Computed values

When Na2Li2B2O5 (Cmcm) is calculated with r2SCAN meta-GGA, the mean onsite force constant of the sodium atoms is 58 N/m, the mean onsite force constant of the lithium atoms is 89 N/m, the mean onsite force constant of the boron atoms is 635 N/m and the mean onsite force constant of the oxygen atoms is 339 N/m.
When NiMnTi2O6 (R3, rhombohedral) is calculated with r2SCAN+U, the mean onsite force constant of the nickel atoms is 171 N/m, the mean onsite force constant of the manganese atoms is 149 N/m, the mean onsite force constant of the titanium atoms is 370 N/m and the mean onsite force constant of the oxygen atoms is 205 N/m.
When Ag3CuF7 (Cm, monoclinic) is calculated with r2SCAN meta-GGA, the mean onsite force constant of the silver atoms is 104 N/m, the mean onsite force constant of the copper atoms is 316 N/m and the mean onsite force constant of the fluorine atoms is 84 N/m.
When KSnSb (P63mc, hexagonal) is calculated with r2SCAN+rVV10, the mean onsite force constant of the potassium atoms is 26 N/m, the mean onsite force constant of the tin atoms is 99 N/m and the mean onsite force constant of the antimony atoms is 102 N/m.